Simulation summary

With r²SCAN, we obtain for Sc5Co4Ga (P4/mmm) a K_0 of 95 GPa.

Calculations on Al8SbAs7 (F-43m) with HSE yield a bandgap calculated with spin–orbit coupling (SOC) of 1.51 eV.

Calculations on Ag3At2Cl (Imm2) with r2SCAN+rVV10 yield a principal component of the electric field gradient at the astatine site of -29.8 ×10²¹ V/m², an asymmetry parameter of the electric field gradient at At of 0.06, a principal component of the electric field gradient at the chlorine site of -4.30 ×10²¹ V/m², an asymmetry parameter of the electric field gradient at Cl of 0.16, a Cl NQCC (absolute value) of 8.50 MHz and a maximum chlorine nuclear quadrupole resonance (NQR) frequency of 4.27 MHz.

With r²SCAN, we obtain for Ca3Pd2P3 (Cmcm) an average interband ε₂ between 800 and 2500 nm of 5.4.

With r2SCAN+U shifted to the HSE06 gap, we obtain for the sodium cerium tin chloride NaCeSnCl6 (P-31c) a refractive index at 589 nm (E ⊥ c) of 1.79 and a refractive index n_c at 589 nm of 1.77.

With r²SCAN, we obtain for the erbium rhodium silicide Er2RhSi3 (P6_3/mmc) a principal component of the electric field gradient at the rhodium site of 9.63 ×10²¹ V/m², an asymmetry parameter of the electric field gradient at Rh of 0.00, a principal component of the electric field gradient at the silicon site of -1.97 ×10²¹ V/m² and an asymmetry parameter of the electric field gradient at Si of 0.33.

Calculations on the zirconium nickel arsenide ZrNi3As2 (C2/m) with r²SCAN yield a Zr 4d partial density of states at the Fermi level per eV per Zr atom of 0.77, a Ni 3d partial density of states at the Fermi level per eV per Ni atom of 0.55, an As 4s partial density of states at the Fermi level per eV per As atom of 0.022 and an As 4p partial density of states at the Fermi level per eV per As atom of 0.19.

With r²SCAN, we obtain for the Y-Ir-Ag compound Y6Ir5Ag (Immm) an optical absorption per unit volume of a small spherical particle in water between 400 and 700 nm of 24 μm²/μm³ and an optical absorption per unit volume of a small spherical particle in water between 700 and 1350 nm of 5.0 μm²/μm³.

Calculations on Cs2ReO2F4 (C2/m) with r2SCAN shifted to the HSE06 gap yield a long-wavelength refractive index of 1.72, a high-frequency dielectric constant of 2.94, an index of refraction n for 589 nm light of 1.75, a long-wavelength Δn of 0.363, a Δn at 589 nm of 0.406 and an Abbe number V_d of 32.

Calculations on FrLiAmO3 (Cmcm) with r²SCAN yield a density of states at the Fermi level with spin-orbit coupling of 0.27 per eV per atom.

With r²SCAN, we obtain for MoPt7 (I4/mmm) an absolute value of the spin moment μ_S at the Mo site (SOC included) of 0.45 μB and a total spin moment (SOC included) of 0.68 μB per formula unit.

Calculations on the La-Pt-Zn compound La2PtZn (Amm2) with r²SCAN yield an intensity reflection coefficient at 450 nm of 40 %, an intensity reflection coefficient at 550 nm of 51 %, an intensity reflection coefficient at 633 nm of 61 % and an intensity reflection coefficient at 650 nm of 62 %.